First-principles data

RPBE on r2SCAN+rVV10 geometries gives single Pd atom on free-standing ML 1T-ZrS2 with a top-bottom S vacancy pair at the shortest possible separation (remark: not checked against measurements; the empty opening is metastable) a through-plane migration barrier across the sheet from the deepest site of 1.11 eV. RPBE on r2SCAN+rVV10 geometries gives one Sc atom on free-standing monolayer 1T-PtS2 with one S vacancy in the upper face (remark: not checked against measurements; at its deepest site the atom has taken the place of one Pt, which it pushed off; a lower state that displaces an atom of the sheet isn't counted) a through-plane migration barrier across the sheet from the deepest site of 2.24 eV.